Simulation summary

- inverse spinel Cd2SnO4 (Imma): DFT (r2SCAN) ρ_calc 6.905 g/cm^3, average distance from each atom to its closest neighbor 2.113 angstrom, length of lattice vector a 6.411 angstrom, lattice parameter b 6.457 angstrom, unit-cell parameter c 9.470 angstrom, shortest interatomic distance involving Sn 2.033 angstrom
- BaCdCu₂Zn (I-4m2, tetragonal): DFT (r2SCAN) ρ_calc 6.770 g/cm^3, average distance from each atom to its closest neighbor 2.760 angstrom, length of lattice vector a 4.440 angstrom, unit-cell parameter c 11.01 angstrom, mean distance between the copper site and the 5 closest atoms 2.643 angstrom
- 4H-Cu (P6₃/mmc, hexagonal): DFT (r2SCAN) ρ_calc 9.226 g/cm^3, average distance from each atom to its closest neighbor 2.523 angstrom, length of lattice vector a 2.523 angstrom, unit-cell parameter c 8.297 angstrom, shortest interatomic distance involving Cu 2.523 angstrom; vs experiment: Cu (native copper, Fm-3m): density = 8.95 g/cm³
- Cr₂TiNbHf₂N₆ (C2, monoclinic): DFT (r2SCAN) ρ_calc 9.117 g/cm^3, average distance from each atom to its closest neighbor 2.120 angstrom, length of lattice vector a 5.369 angstrom, lattice parameter b 9.226 angstrom, unit-cell parameter c 5.364 angstrom, conventional unit-cell parameter β 109.9 deg
- VOs (Pm-3m, cubic): DFT (PBEsol) ρ_calc 15.00 g/cm^3, average distance from each atom to its closest neighbor 2.588 angstrom, length of lattice vector a 2.989 angstrom, mean distance between the osmium site and the 8 closest atoms 2.588 angstrom
- ordered Ti₀.₅Hf₀.₅Ga₃ (P4/mmm, tetragonal): DFT (r2SCAN) ρ_calc 8.311 g/cm^3, average distance from each atom to its closest neighbor 2.801 angstrom, length of lattice vector a 4.008 angstrom, unit-cell parameter c 8.020 angstrom, mean distance between the titanium site and the 12 closest atoms 2.805 angstrom
- Cs₃As (Fm-3m, cubic): DFT (PBEsol) ρ_calc 4.797 g/cm^3, average distance from each atom to its closest neighbor 3.762 angstrom, length of lattice vector a 8.688 angstrom, mean distance between the cesium site and the 8 closest atoms 3.762 angstrom
- Na₂TeBr₃Cl₃ (Cm, monoclinic): DFT (r2SCAN) ρ_calc 3.096 g/cm^3, average distance from each atom to its closest neighbor 2.651 angstrom, length of lattice vector a 10.53 angstrom, lattice parameter b 8.954 angstrom, unit-cell parameter c 7.245 angstrom, conventional unit-cell parameter β 125.3 deg
- BaHfP₂ (R-3m, rhombohedral): DFT (r2SCAN) ρ_calc 6.381 g/cm^3, average distance from each atom to its closest neighbor 2.809 angstrom, length of lattice vector a 3.965 angstrom, unit-cell parameter c 21.66 angstrom, mean distance between the hafnium site and the 6 closest atoms 2.686 angstrom
- LaAuMgSb2 (P3m1): DFT (r2SCAN) ρ_calc 6.676 g/cm^3, average distance from each atom to its closest neighbor 2.877 angstrom, length of lattice vector a 4.662 angstrom, unit-cell parameter c 7.976 angstrom, mean distance between the magnesium site and the 4 closest atoms 2.882 angstrom
- AlAgCu₄ (F-43m, cubic): DFT (r2SCAN) ρ_calc 8.154 g/cm^3, average distance from each atom to its closest neighbor 2.546 angstrom, length of lattice vector a 6.818 angstrom, mean distance between the aluminum site and the 16 closest atoms 2.857 angstrom
- LiLaO₂ (R-3m, rhombohedral): DFT (r2SCAN) ρ_calc 4.133 g/cm^3, average distance from each atom to its closest neighbor 1.946 angstrom, length of lattice vector a 3.767 angstrom, unit-cell parameter c 17.44 angstrom, mean distance between the lithium site and the 2 closest atoms 1.778 angstrom
- CaGa₂SiP₄ (I-42m, tetragonal): DFT (r2SCAN) ρ_calc 3.119 g/cm^3, average distance from each atom to its closest neighbor 2.343 angstrom, length of lattice vector a 5.888 angstrom, unit-cell parameter c 10.18 angstrom, average nearest-neighbor distance for phosphorus atoms 2.233 angstrom
- MnS₂ (R-3m, rhombohedral): r²SCAN+rVV10 ρ_calc 3.531 g/cm^3, average distance from each atom to its closest neighbor 2.337 angstrom, length of lattice vector a 3.353 angstrom, unit-cell parameter c 17.25 angstrom, mean distance between the manganese site and the 6 closest atoms 2.337 angstrom; vs experiment: MnS2 (pyrite type (C2), Pa-3): density = 3.465 g/cm³
- Pd₃MgO₆ (Cmmm, orthorhombic): DFT (r2SCAN) ρ_calc 6.660 g/cm^3, average distance from each atom to its closest neighbor 1.995 angstrom, length of lattice vector a 7.090 angstrom, lattice parameter b 9.878 angstrom, unit-cell parameter c 3.130 angstrom, mean distance between the magnesium site and the 8 closest atoms 2.278 angstrom
- Mg₆AgSn (P4/mmm, tetragonal): DFT (r2SCAN) ρ_calc 3.670 g/cm^3, average distance from each atom to its closest neighbor 3.052 angstrom, length of lattice vector a 4.382 angstrom, unit-cell parameter c 8.776 angstrom, mean distance between the silver site and the 12 closest atoms 3.057 angstrom
- Pb₂TeSe₄S₂ (C2, monoclinic): r²SCAN+rVV10 ρ_calc 6.455 g/cm^3, average distance from each atom to its closest neighbor 2.550 angstrom, length of lattice vector a 7.341 angstrom, lattice parameter b 12.24 angstrom, unit-cell parameter c 5.320 angstrom, conventional unit-cell parameter β 97.03 deg
- CuPd3 (I4/mmm): DFT (r2SCAN) ρ_calc 11.23 g/cm^3, average distance from each atom to its closest neighbor 2.695 angstrom, length of lattice vector a 3.811 angstrom, unit-cell parameter c 7.794 angstrom, mean distance between the copper site and the 12 closest atoms 2.715 angstrom
- PdAuIn₂ (Fm-3m, cubic): DFT (r2SCAN) ρ_calc 11.86 g/cm^3, average distance from each atom to its closest neighbor 2.894 angstrom, length of lattice vector a 6.683 angstrom, mean distance between the gold site and the 8 closest atoms 2.894 angstrom
- NaCdAs (P-6m2): DFT (r2SCAN) ρ_calc 4.408 g/cm^3, average distance from each atom to its closest neighbor 2.867 angstrom, length of lattice vector a 4.459 angstrom, unit-cell parameter c 4.600 angstrom, mean distance between the cadmium site and the 3 closest atoms 2.575 angstrom
- Na₃BiS₄ (I-43m, cubic): hybrid DFT (HSE06) ρ_calc 3.540 g/cm^3, average distance from each atom to its closest neighbor 2.637 angstrom, length of lattice vector a 7.250 angstrom, mean distance between the bismuth site and the 4 closest atoms 2.432 angstrom
- BiSbTe₂S (P2/m, monoclinic): r²SCAN+D3(BJ) ρ_calc 6.651 g/cm^3, average distance from each atom to its closest neighbor 2.951 angstrom, length of lattice vector a 7.294 angstrom, lattice parameter b 4.201 angstrom, unit-cell parameter c 10.36 angstrom, conventional unit-cell parameter β 103.6 deg
- CaOsRuO₆ (P312, trigonal): DFT (r2SCAN) (remark: doubtful) ρ_calc 6.182 g/cm^3, average distance from each atom to its closest neighbor 1.991 angstrom, length of lattice vector a 5.208 angstrom, unit-cell parameter c 4.888 angstrom, mean distance between the calcium site and the 6 closest atoms 2.387 angstrom
- K₄H₂SeSI₂ (Pm, monoclinic): DFT (r2SCAN) ρ_calc 2.675 g/cm^3, average distance from each atom to its closest neighbor 2.450 angstrom, length of lattice vector a 6.937 angstrom, lattice parameter b 5.023 angstrom, unit-cell parameter c 9.395 angstrom, conventional unit-cell parameter β 97.23 deg